Calculated properties

We ran DFT (LDA) on trigonal SrMn2Sb2 (No. 164) and found that its calculated highest occupied to lowest unoccupied eigenvalue gap is 0.076 eV.
We ran hybrid DFT (HSE06) on As substituting for Se in Cd3HgS3Se (Amm2) (1 in 4) (remark: doubtful: a missing or small moment may come from starting with too little spin, or none) and found that its calculated highest occupied to lowest unoccupied eigenvalue gap is 0.000 eV.